Simulation summary

Zn2SiO4 [I-42d, No. 122], under uniaxial strain of +1.2% in the [001] direction
functional: PBE
electron band mass: 0.32 m_0

PX-phase PbTiO3, ε = +2% along [110], all other strain components zero
functional: optB88-vdW
electron band mass: 1.08 m_0

TiGeSi2O8 [Immm, No. 71], (100) biaxial strain, ε = +2%
functional: LDA
electron band mass: 1.01 m_0

KTaO3 [Pm-3m], +2.4% biaxial strain in the (111) plane, other dimensions held
functional: revPBE
remark: doubtful: the result may have an error that comes from the set-up or the analysis
electron band mass: 0.43 m_0
lab value: unstrained KTaO3 (perovskite, Pm-3m): electron mass 0.8 m_e (density-of-states, Seebeck coefficient)

ordered Hf0.75Zr0.25O2 [P-42m, No. 111], (001) biaxial strain, ε = -0.5%
functional: PBE
electron band mass: 0.96 m_0

Hf4SnGeSi2O16 [P-4m2, No. 115], (001) biaxial strain, ε = -0.75%
functional: PBE
electron band mass: 0.69 m_0

TiWO5 [Pm, No. 6], +2% equibiaxial strain in (001), other strain components zero
functional: r2SCAN
remark: doubtful
electron band mass: 0.84 m_0

LaLu2SbO6 [R32]
functional: PBE
electron band mass: 0.59 m_0